crystal  symmetry  method  remark  maximum zone-center phonon frequency (no LO-TO splitting) [cm-1]
Bi2S6O21  P-1  DFT-r2SCAN  without LO-TO splitting  1392